Calculated properties

Task: estimate the r2SCAN+rVV10 result for the tantalum niobium phosphide TaNbP2 (P-6m2) (at 3 gigapascals).
Answer: DOS at EF 0.620 states/eV per atom and average Fermi velocity 3.438 10⁵ m/s

Task: estimate the PBE+D3(BJ) result for ZrCl3 (P-31m).
Answer: DOS at EF 0.898 states/eV per atom